{"compound": "Bi2STeCl2", "space_group": "P3m1", "system": "+1% uniaxial strain along [0001]", "method": "rVV10", "lowest zone-center optical phonon frequency (negative if imaginary) [1/cm]": 21.20}